First-principles data

Task: estimate the HSE06 ΔSCF result for an O atom (bonded to 2 Si at 1.62 to 1.64 Å with an angle of 142°; 2.6 Å into the amorphous SiO2 from the Si/SiO2 interface at the channel's lower face) in a stack of Hf0.5Zr0.5O2 on SiO2/Si(001) (remark: atoms' shifts narrowly missed their lab check; one small model of the interface).
Answer: O 1s BE shift (vs. mean line inside the a-SiO2 on top of the channel) -0.31 eV